First-principles data

r²SCAN run on orthorhombic Ti-Nb compound Ti3Nb13 (space group Amm2, #38) finished: width of the hyperbolic region = 0.00 eV, average interband contribution to Im(ε) in the 800–2500 nm range = 40
r²SCAN run on tetragonal Zn-Ga compound ZnGa8 (space group I4/mmm, #139) finished: width of the hyperbolic region = 0.00 eV, average interband contribution to Im(ε) in the 800–2500 nm range = 86
r²SCAN run on Y2PdAu8 (space group Immm) finished: width of the hyperbolic region = 0.00 eV, average interband contribution to Im(ε) in the 800–2500 nm range = 32
r²SCAN run on orthorhombic BaPd5Ge2 (barium palladium germanide) (space group Immm, #71) finished: width of the hyperbolic region = 0.00 eV, average interband contribution to Im(ε) in the 800–2500 nm range = 30
r²SCAN run on tetragonal Sr2MgAg4Ge3 (strontium magnesium silver germanide) (space group P-4m2, #115) finished: width of the hyperbolic region = 0.00 eV, average interband contribution to Im(ε) in the 800–2500 nm range = 30
r2SCAN+U run on tetragonal Sr4Fe3O10 (strontium iron oxide) (space group I4/mmm, #139) finished: width of the hyperbolic region = 0.47 eV, average interband contribution to Im(ε) in the 800–2500 nm range = 6.9
r²SCAN run on trigonal La-Ni-In-Al compound La2Ni4InAl (space group P-3m1, #164) finished: width of the hyperbolic region = 0.00 eV, average interband contribution to Im(ε) in the 800–2500 nm range = 25
r²SCAN run on Ca3Pt6SiB2 (space group R-3m) finished: width of the hyperbolic region = 0.00 eV, average interband contribution to Im(ε) in the 800–2500 nm range = 36
r²SCAN run on orthorhombic Ca2CuNiN2 (calcium copper nickel nitride) (space group Pmmm, #47) finished: width of the hyperbolic region = 1.42 eV, average interband contribution to Im(ε) in the 800–2500 nm range = 3.1
r²SCAN run on Zr2CrRh (space group P4/mmm) finished: width of the hyperbolic region = 0.00 eV, average interband contribution to Im(ε) in the 800–2500 nm range = 54
r²SCAN run on orthorhombic Sc-W-Mo compound ScW5Mo6 (space group Immm, #71) finished: width of the hyperbolic region = 0.00 eV, average interband contribution to Im(ε) in the 800–2500 nm range = 40
r²SCAN run on orthorhombic Ca-In-Ga compound Ca2InGa2 (space group Cmmm, #65) finished: width of the hyperbolic region = 0.00 eV, average interband contribution to Im(ε) in the 800–2500 nm range = 19